We ran harmonic transition-state theory on r²SCAN+rVV10//rev-vdW-DF2 on the formation of Al(N(CH3)2)(Me-amd)* and N(CH3)2* from the surface-bound amidinate complex Al(N(CH3)2)2(Me-amd) on the Al/Ni-terminated (110) facet of NiAl (Me-amd: N,N'-dimethylacetamidinate) (remark: the same calculation in rev-vdW-DF2 missed its lab check on barriers) and found that its decadic logarithm of the forward rate coefficient in s⁻¹ at 200 °C is 11.2, its decadic logarithm of the forward rate coefficient in s⁻¹ at 300 °C is 11.8, its decadic logarithm of the forward rate coefficient in s⁻¹ at 400 °C is 12.3, its log₁₀(k_−1/s⁻¹), reverse step, per site with θ = 1 for each reacting adsorbate, T = 300 °C is 7.9 and its log10 of the reactive sticking coefficient at 300 °C is 0.0.
We ran harmonic transition-state theory on optB88-vdW//rev-vdW-DF2 on MoO2Br2* → MoO2Br* + Br* on Mo(110) precovered with 3.6 C2H5/nm² (in-plane cell area 1.12 nm²) (remark: the same calculation in rev-vdW-DF2 missed its lab check on clean surfaces' barriers; the layer rearranges into a higher form than its reference, and a lower one may exist; the barrier may be too high, as the path starts above the reactants' lowest state; the saddle has no imaginary mode on a rigid slab; may be too fast, as any rise to the separated fragments isn't counted) and found that its decadic logarithm of the forward rate coefficient in s⁻¹ at 200 °C is 3.9, its decadic logarithm of the forward rate coefficient in s⁻¹ at 300 °C is 5.4 and its decadic logarithm of the forward rate coefficient in s⁻¹ at 400 °C is 6.4.
We ran harmonic transition-state theory on RPBE//rev-vdW-DF2 on the CH2CHC(O)CHCHCHC* + O* → CH2CHC(O)CHCCHC* + OH* step on the (111) surface of Rh and found that its lg(kf/s⁻¹) at 200 °C, site-normalised, unit coverages is -2.4, its lg(kf/s⁻¹) at 300 °C, site-normalised, unit coverages is 0.4, its lg(kf/s⁻¹) at 400 °C, site-normalised, unit coverages is 2.3 and its log₁₀(k_−1/s⁻¹), reverse step, per site with θ = 1 for each reacting adsorbate, T = 300 °C is 3.2.
When SiClI(a) → SiI(a) + Cl(a) on the Si-terminated (112) face of the tetragonal polymorph of WSi2 is calculated with harmonic transition-state theory on r²SCAN+rVV10//rev-vdW-DF2 (remark: the same calculation in rev-vdW-DF2 missed its lab check on barriers), the decadic logarithm of the forward rate coefficient in s⁻¹ at 200 °C is 8.7, the decadic logarithm of the forward rate coefficient in s⁻¹ at 300 °C is 9.3, the decadic logarithm of the forward rate coefficient in s⁻¹ at 400 °C is 9.8 and the log₁₀(k_−1/s⁻¹), reverse step, per site with θ = 1 for each reacting adsorbate, T = 300 °C is 6.1.
When the reaction Mo(NH3)Cl5* → MoCl5* + NH3* on Mo/N-terminated β-Mo2N(001) is calculated with harmonic transition-state theory on r²SCAN+rVV10//rev-vdW-DF2 (remark: the same calculation in rev-vdW-DF2 missed its lab check on barriers; may include the slab's own magnetism; only an estimate, as no saddle converged), the decadic logarithm of the forward rate coefficient in s⁻¹ at 200 °C is 5.0, the decadic logarithm of the forward rate coefficient in s⁻¹ at 300 °C is 6.4 and the decadic logarithm of the forward rate coefficient in s⁻¹ at 400 °C is 7.4.
We ran harmonic transition-state theory on RPBE//rev-vdW-DF2 on the reaction AlH(CH3)F* → AlHF* + CH3* on Al-terminated Al3Ta(110) and found that its decadic logarithm of the forward rate coefficient in s⁻¹ at 200 °C is 3.4, its decadic logarithm of the forward rate coefficient in s⁻¹ at 300 °C is 5.1, its decadic logarithm of the forward rate coefficient in s⁻¹ at 400 °C is 6.3, its log₁₀(k_−1/s⁻¹), reverse step, per site with θ = 1 for each reacting adsorbate, T = 300 °C is 10.5 and its log10 of the reactive sticking coefficient at 300 °C is -0.8.
When Al(C2H5)3* + CoCl2* -> Al(C2H5)3Cl* + CoCl* on Al/Co-terminated CoAl (110) is calculated with harmonic transition-state theory on r²SCAN+rVV10//rev-vdW-DF2 (remark: the same calculation in rev-vdW-DF2 missed its lab check on barriers; the energy of spin polarization is rev-vdW-DF2's; may be too high, as its change with spin is borrowed; only an estimate, as no saddle converged; the slab's lower magnetic state isn't used), the lg(kf/s⁻¹) at 200 °C, site-normalised, unit coverages is 11.3, the lg(kf/s⁻¹) at 300 °C, site-normalised, unit coverages is 11.4 and the lg(kf/s⁻¹) at 400 °C, site-normalised, unit coverages is 11.5.
We ran harmonic transition-state theory on RPBE//rev-vdW-DF2 on the reaction Ru(tmm)* → Ru(CH2C(CH)CH2)* + H* on Ru(0001) precovered with 11.8 O per nm² (1.02 nm² cell, tmm: trimethylenemethane) (remark: the layer rearranges into a higher form than its reference, and a lower one may exist) and found that its decadic logarithm of the forward rate coefficient in s⁻¹ at 200 °C is -7.0, its decadic logarithm of the forward rate coefficient in s⁻¹ at 300 °C is -3.6, its decadic logarithm of the forward rate coefficient in s⁻¹ at 400 °C is -1.2 and its log₁₀(k_−1/s⁻¹), reverse step, per site with θ = 1 for each reacting adsorbate, T = 300 °C is 8.4.